Simulation summary

With HSE, we obtain for Y3Au2Ga (space group P4/mmm) (remark: doubtful: it includes the strain energy of another functional's geometry) an energy of formation of -0.82 eV per atom.

Calculations on SnCd3SeTe3 (space group R3m) with PET-OMAD-S (machine-learned potential) yield a shear modulus (Hill average) of 22.51 GPa, a Young's modulus (Hill average) of 59.18 GPa, an elastic constant C11 of 82.41 GPa, an elastic constant C12 of 35.75 GPa, an elastic constant C13 of 41.64 GPa and an elastic constant C33 of 75.34 GPa.

With SCAN, we obtain for MoB3 (space group R-3m) (+2.4% biaxial strain in the (0001) plane, other dimensions held) a density of states within about 0.2 eV of the Fermi level of 0.113 states/eV per atom.

With HSE, we obtain for Cd2Zn2SeTe3 (space group Pmm2) a theoretical smallest direct gap of 1.613 eV.

With SCAN0, we obtain for Al2TeSSe (space group Cc) a theoretical band gap of 4.23 eV.

Calculations on CaIrB (space group P-6m2) with PET-OMat-S (machine-learned potential) yield a shear modulus (Hill average) of 38.12 GPa, a Young's modulus (Hill average) of 101.3 GPa, an elastic constant C11 of 206.1 GPa, an elastic constant C12 of 130.3 GPa, an elastic constant C13 of 43.27 GPa and an elastic constant C33 of 116.9 GPa.

With r²SCAN, we obtain for ZrAuAg (space group I4mm) a density of 11.69 g/cm³, a mean distance to the nearest neighbour of 2.891 Å, a lattice constant a of 3.564 Å, a lattice constant c of 8.865 Å and a mean distance from the Au site to its 10 nearest neighbours of 2.921 Å.

With Stillinger-Weber (force field), we obtain for Zn6S3SeTe2 (space group P3m1) a shear modulus (Hill average) of 35.44 GPa, a Young's modulus (Hill average) of 95.08 GPa, an elastic constant C11 of 175.9 GPa, an elastic constant C12 of 89.09 GPa, an elastic constant C13 of 66.24 GPa and an elastic constant C33 of 125.4 GPa.